rev-vdW-DF2 gives BH2OC(CH3)(CHC(CH3)(O)) adsorbed on Ru(10-11) (remark: some starts fell apart, so it may be short-lived) a longest O-C bond length within the adsorbate of 1.46 Å and a longest C-C bond length within the adsorbate of 1.52 Å.
rev-vdW-DF2 predicts that Cu(CF3C(O)CC(CF3)O)(vtms) adsorbed on Cu(111) (vtms: vinyltrimethylsilane, SiC5H12) (remark: some starts fell apart, so it may be short-lived) has a longest O-C bond length within the adsorbate of 1.30 Å, a Cu-O bond length within the adsorbate of 2.08 Å and a longest C-F bond length within the adsorbate of 1.36 Å.